Calculations on As on N's site in wurtzite AlN (P63mc) (net spin 2 μB at charge +2 and 1 μB at charge +1) with HISS (remark: the spin is unsure; such values missed their lab check) yield an emission width at 0 K (electron capture at charge +2) of 0.53 eV.